DFT results

compound & space group & method & remark & maximum local spin moment [μB] \\
\hline
Sc$_3$IrO$_7$ & C222$_1$, No. 20 & HSE12s & not the ground state & 1.118 \\
Na$_2$ZnCuF$_6$ & Amm2, No. 38 & r2SCAN meta-GGA & - & 0.805 \\